Computed values

When the (100) face of orthorhombic intermetallic MoNi3 (Pmmn) (4.2 Å film) is calculated with r²SCAN, the DOS near EF (about ±0.2 eV) is 0.777 states/eV per atom.
When a (110) film of InN (about 8 Å thick, with Al for the outermost In) is calculated with PBEsol, the DOS near EF (about ±0.2 eV) is 0.239 states/eV per atom.
We ran r²SCAN on cubic intermetallic AuPdZn2 (Fm-3m) and found that its DOS near EF (about ±0.2 eV) is 0.292 states/eV per atom and its avg. Fermi velocity vF is 12.11 10⁵ m/s.
We ran PBEsol on the (10-10) face of rhombohedral Hf2CO (R-3m) (5.6 Å film) and found that its DOS near EF (about ±0.2 eV) is 0.474 states/eV per atom.
We ran WC on the (100) face of orthorhombic intermetallic NiCu2 (Immm) (6.2 Å film) and found that its DOS near EF (about ±0.2 eV) is 0.793 states/eV per atom.
We ran PBEsol on rhombohedral BeGeAs2 (R3m) and found that its DOS near EF (about ±0.2 eV) is 0.060 states/eV per atom.
We ran PBE+D3(BJ) on an ultrathin sheet of monoclinic NbSnS4 (niobium tin sulfide) (P2/m) (3 layers) and found that its DOS near EF (about ±0.2 eV) is 0.439 states/eV per atom.
We ran AM05 on a (100)-oriented film of vanadium dioxide (about 9 Å thick, with Se for the outermost O) and found that its DOS near EF (about ±0.2 eV) is 0.462 states/eV per atom, its spin polarization near EF is 74.38 % and its maximum local spin moment is 1.408 μ_B.
When the (0001) face of trigonal intermetallic TaNb2Ru9 (P-3m1) (6.7 Å film) is calculated with PBEsol, the DOS near EF (about ±0.2 eV) is 1.282 states/eV per atom.
When the (001) face of alpha-molybdenum disilicide (I4/mmm) (3.9 Å film) is calculated with PBE, the DOS near EF (about ±0.2 eV) is 1.254 states/eV per atom.
We ran PBEsol on a (110)-oriented film of indium monotelluride (about 11 Å thick, with Pb for the outermost In) and found that its DOS near EF (about ±0.2 eV) is 0.372 states/eV per atom.
We ran PBEsol on a (001) film of TiSi2 (about 7 Å thick, with Ta for the outermost Si) and found that its DOS near EF (about ±0.2 eV) is 1.128 states/eV per atom.
We ran PBEsol on WC-type chromium monocarbide and found that its DOS near EF (about ±0.2 eV) is 0.313 states/eV per atom and its avg. Fermi velocity vF is 3.783 10⁵ m/s.
We ran LDA on a (11-20)-oriented film of HfWC (hafnium tungsten carbide) (about 8 Å thick, with Ta for the outermost Hf) and found that its DOS near EF (about ±0.2 eV) is 0.598 states/eV per atom.
When an ultrathin sheet of monoclinic TaWS2Se2 (Cm) (2 layers) is calculated with r²SCAN, the DOS near EF (about ±0.2 eV) is 0.480 states/eV per atom.
We ran r²SCAN on a (111) film of Ta (about 10 Å thick) and found that its DOS near EF (about ±0.2 eV) is 1.067 states/eV per atom.